Computed values

r²SCAN gives Cu2HgGeSe2S2 (space group C2) (remark: the crystal is unstable) an energy cost of selenium loss to the elemental solid of 0.14 eV per Se atom.
r²SCAN gives Zn4Se3S (space group I-42m) an energy cost of selenium loss to the elemental solid of 1.69 eV per Se atom and a first-stage gravimetric selenium release capacity of 44.7 %.
r²SCAN gives Ga2TeSe2 (space group I41md) an energy cost of selenium loss to the elemental solid of 0.83 eV per Se atom and a first-stage gravimetric selenium release capacity of 18.6 %.
r²SCAN gives defect chalcopyrite HgGa2Se4 an energy cost of selenium loss to the elemental solid of 0.74 eV per Se atom and a first-stage gravimetric selenium release capacity of 13.8 %.
r²SCAN+rVV10 gives Tl4TeSe3 (space group C2/c) (remark: the crystal is unstable) an energy cost of selenium loss to the elemental solid of -0.09 eV per Se atom.
HSEsol predicts that Cu2ZnSnTe2Se2 (space group C2) (remark: the crystal is unstable) has an energy cost of selenium loss to the elemental solid of 0.47 eV per Se atom.